{"formula": "wurtzite AlN", "case": "Ni substituting for Al (Ni_{Al}), q = -2, S = 1/2, approximate Cs symmetry", "xc": "r²SCAN on HSE06 geometries", "total spin population on the Al atoms [electrons]": -0.02, "total spin population on the N atoms [electrons]": 0.07, "total spin population on the Ni atoms [electrons]": 0.95}
{"formula": "zinc-blende GaAs", "sg": "F-43m", "case": "Zr on Ga's site, in its lowest form at each charge", "xc": "DD-r²SCAN", "defect relaxation volume for q = 0 [Å³]": 14.2, "minimum dE_f/dε over defect orientations for biaxial tensile strain in the (001) plane, charge state 0 [meV/%]": -91, "(dE_f/dε_∥)_max over orientations, (001) biaxial strain, tension positive, q = 0 [meV/%]": -47, "strain sensitivity of the defect formation energy under [110] uniaxial tensile stress, signed minimum over orientations (q = 0) [meV/%]": -45, "maximum ∂E_form/∂ε over orientations, uniaxial tension along [110] with lateral relaxation, charge state 0 [meV/%]": -23}
{"formula": "all-amorphous HfO2-on-In2O3 stack", "case": "O atom (bonded to 2 Hf at 2.06 to 2.13 Å and 1 La at 2.24 Å; bonded to the added La; 2.8 Å into the amorphous HfO2 from the interface) at an O vacancy with 2 La in place of 2 Hf beside it (charge 0; 1.6 Å into the amorphous HfO2 from the interface) in a stack", "xc": "PBEsol ΔSCF on HSE06 geometries", "remark": "atoms' shifts narrowly missed their lab check; one small model of the interface; includes a wider rearrangement of the stack", "O 1s core-level shift relative to the same atom in the defect-free structure [eV]": -0.22, "O 1s core-level shift in the initial-state approximation, with respect to the same atom in the absence of the defect [eV]": -0.13, "final-state (screening) contribution to the O 1s binding energy shift relative to the same atom in the defect-free structure [eV]": -0.09}
{"formula": "interstitial H near the interfaces of HfO2 on an interfacial SiO2 layer on Si(001)", "case": "in amorphous SiO2, 1.3 Å from interface 1 (SiO2 on the top Si(001) surface), bonded to 1 Si for q = +1 and 1 Si for q = -1", "xc": "HISS", "remark": "one site in one model; a metastable level in HSE06; its rebonding leaves an atom further out short of a bond; the same calculation in HSE06 missed its lab check", "thermodynamic transition level ε(0/-1) relative to the Si valence band maximum [eV]": 0.32}
{"formula": "SiO2 on Si0.5Ge0.5(001) strained to Si", "case": "Si dangling bond (backed by two Si and one Ge, a centre of the Pb family) near the interface, 0.9 Å into the Si0.5Ge0.5 from interface 1, total charge 0, reaction: Si• + HCl → Si-Cl + H", "xc": "RPBE + transition-state theory with a kT/h prefactor", "remark": "one path at one site in one model; a route with other bond changes is lower; the released atom ends up bonded, not free; not checked against measurements", "log10 of the zero-point-energy-corrected forward reaction frequency in Hz (s⁻¹) at 125 °C": 6.7, "log10 of the zero-point-energy-corrected forward reaction frequency in Hz (s⁻¹) at 400 °C": 9.5}
{"formula": "hafnium boride (HfB2)", "sg": "P6/mmm, no. 191", "case": "vacancy-mediated Al diffusion, replacing hafnium, with a hafnium-site vacancy as its partner", "xc": "r2SCAN", "net atomic charge of Al from Bader analysis, lowest-energy state [e]": 2.35, "μ(Al) in the lowest-energy state [Bohr magnetons]": 0, "relaxation volume in the lowest-energy state [Å³]": -6.7, "d_min(Al-B) in the lowest-energy configuration [Å]": 2.39}
{"formula": "an O vacancy with added N near the interface of amorphous HfO2 on amorphous SiO2", "case": "5.5 Å into the amorphous HfO2 from interface 1", "xc": "HSE06", "remark": "one site in one model; a metastable level; includes a wider rearrangement of the stack; this method missed its lab check", "(+2/+1) charge transition level above the a-HfO2 VBM [eV]": 2.31}
{"formula": "OH/4H-SiC(0001) (1 ML, Si on-top sites)", "case": "band of the antisymmetric Mo-O stretch of O bonded to Mo (mixed with the Si-O stretch of O bonded to Mo and Si; one mode per cell) at the reacting site after the step O-H* + MoO2Cl2 → O-MoO2Cl* + HCl, 1.0 nm² surface cell", "xc": "PBEsol", "remark": "not checked against measurements; an idealized termination; the product may have lower forms; rough, from few k-points", "IR intensity per cell summed over both in-plane directions [km/mol]": 190}
{"formula": "cubic Y2O3", "case": "Si substituting for Y (Si_{Y}), Y site surrounded by 6 O atoms averaging 2.28 Å away, m_tot(q = 0) = 1 μB, m_tot(q = -1) = 0 μB, q = 0 not in its ground-state configuration", "xc": "DD-r²SCAN", "remark": "it has rearranged away from the named sites; one charge is never the lowest (negative U)", "(0/−) defect level above the top of the valence band [eV]": 4.60, "(0/−) defect level below the bottom of the conduction band [eV]": 2.21}
{"formula": "Ga–N bond cleavage in GaF2(H2O)-NHGa(OH)2(H2O) (a cluster model of GaN) by OH⁻ in aqueous solution", "case": "hydrolysis reaction, 3 additional explicit waters, etchant concentration 1 mol/L", "xc": "r²SCAN-D4/SMD//B3LYP-D4", "remark": "this method missed its lab check; the metal has fewer neighbors than in many solids, so may react far more easily than its film; the metal may hold too few waters; ωB97M-V's barriers on metals are below measured ones; forms with a further bridge, which can be much lower, were left out", "largest free energy barrier at 25 °C measured from the reactants or any preceding minimum [kJ mol⁻¹]": 53.6, "log10 of the Eyring rate constant per bond (s⁻¹) at 25 °C and 1 M etchant": 3.4}
{"formula": "Ni", "sg": "Fm-3m, no. 225", "case": "under (111)[-1-12] shear, all other stress components relaxed", "xc": "PBEsol", "remark": "past the first instability in PBEsol", "E_strain at shear strain γ = 17.5% [meV atom⁻¹]": 92.8, "E_strain at shear strain γ = 21% [meV atom⁻¹]": 130.5, "E_strain at shear strain γ = 24.5% [meV atom⁻¹]": 170.7, "E_strain at shear strain γ = 28% [meV atom⁻¹]": 211.9, "E_strain at shear strain γ = 31.5% [meV atom⁻¹]": 252.4}
{"formula": "amorphous In-Ga-O with In:Ga = 1:2", "case": "O atom (bonded to 1 In and 2 Ga; 3.48 Å from the defect) at interstitial H (charge +1; as a hydroxyl; nearest metals Ga at 2.5 Å, Ga at 2.7 Å, Ga at 2.7 Å, In at 2.7 Å and Ga at 3.3 Å)", "xc": "r2SCAN", "remark": "such values missed their lab check; a learned potential made the glass", "¹⁷O quadrupole coupling constant (C_Q) [MHz]": 5.21, "quadrupolar asymmetry parameter η_Q": 0.70}
{"formula": "HfZrO4", "sg": "Pc", "case": "C on O's site next to Si on Hf's site, polar orthorhombic phase, Hf and Zr in alternate (001) planes, charge +1, spin 1/2, on the O site with 2 Hf and 1 Zr at a mean 2.11 Å, about C1 symmetry, nucleus: Hf with 7 O at 2.09 to 2.24 Å, 3.11 Å from the atom with the most spin", "xc": "r²SCAN on HSE06 geometries", "net spin within the atom's Voronoi cell [electrons]": 0.009}
{"formula": "the second transition state in the aqueous cleavage of the Ge-O bond of GeF3-OSi(OH)3 (a cluster model of a silicate of Ge) by H3PO4", "case": "3 further explicit waters, etchant at 1 mol/L, associative path; at this point: H transfer", "xc": "B3LYP-D4/C-PCM", "interatomic distance r(Ge-O) for the bond to the departing group [Å]": 1.744, "magnitude of the imaginary frequency ν‡ [cm⁻¹]": 389}
{"formula": "hydroxylated (-111) surface of monoclinic ZrO2 (2.3 terminal OH/nm², 2.3 bridging OH/nm², 2.3 H2O/nm²)", "case": "surface Zr atom (bonded to 6 O and H; 2.0 Å below the adsorbate-free surface's top heavy atom) beside the adsorbed product of the step O-H* + SiH3(NiPr2) → O-SiH3* + HNiPr2, θ = 0.75 nm⁻²", "xc": "r²SCAN ΔSCF on r²SCAN+rVV10 geometries", "remark": "its lab check passed, but had no case like this; the product may have lower forms; less sure for a transition metal in a compound", "Zr 3d5/2 chemical shift referenced to the substrate's own Zr 3d5/2 line [eV]": 0.22, "Zr 3d5/2 CLS in the initial-state approximation, relative to the substrate peak [eV]": 0.15, "Zr 3d5/2 final-state shift vs. the substrate line [eV]": 0.07}
{"formula": "amorphous In-Zn-O with In:Zn = 2:1", "case": "O atom (bonded to 2 In and 1 Zn; 3.79 Å from the defect) at interstitial H (charge -1; as a hydroxyl; nearest metals In at 2.4 Å, In at 2.5 Å, In at 2.6 Å, Zn at 2.6 Å and In at 2.9 Å)", "xc": "HSE06 on r²SCAN geometries", "remark": "such values missed their lab check; a learned potential made the glass; the structure isn't a minimum in HSE06; it may ionize in a larger cell; metals trap two of the electrons, and in HSE06 such forms are almost never as stable as charge +1; includes a lasting rearrangement of the glass", "¹⁷O quadrupole coupling constant (C_Q) [MHz]": 4.90}